crystal	space group	case	functional	largest Si–ligand distance in the first coordination shell [Å]	out-of-plane strain ε⊥ for the (010) orientation [%]
monoclinic Ni4SiGe3	Pm, monoclinic	+1% (010) biaxial strain	DFT-PBE	2.466	-1.210